Simulation summary

[HSE06 ΔSCF on r2SCAN geometries] amorphous In-Ga-O with In:Ga = 2:1, In atom (with a share of the trapped electrons; neighbours O at 2.14, 2.19, 2.23, 2.27 and 2.44 Å; nearest metal Ga at 3.14 Å; 2.06 Å from the defect) at an O vacancy (charge 0; the missing O was bonded to 2 In and 2 Ga; nearest metals Ga at 1.6 Å, In at 2.1 Å, Ga at 2.2 Å, In at 2.4 Å and Ga at 3.4 Å) (remark: not checked against measurements; a learned potential made the glass; the structure isn't a minimum in HSE06): In 3d chemical shift in binding energy, referenced to the average of all In sites in the defect-free film = -0.08 eV
[r2SCAN ΔSCF] amorphous In-Zn-O with In:Zn = 1:5, In atom (neighbours O at 2.09, 2.10, 2.20, 2.21 and 2.21 Å; nearest metal Zn at 2.97 Å), undefected host, quenched structure no. 4 (remark: not checked against measurements; a learned potential made the glass): In 3d chemical shift in binding energy, referenced to the average of all In sites in the defect-free film = -0.10 eV